Calculated properties

We ran HLE17 on Hf2WN3 [Immm] and found that its average DOS within approximately ±0.2 eV of the Fermi level is 0.352 states/eV per atom.